{"formula": "tetragonal GeSc2Te4", "sg": "I-4", "case": "on the lattice of GeIn2Te4", "xc": "DFT (r2SCAN)", "calculated bandgap [eV]": 0.62}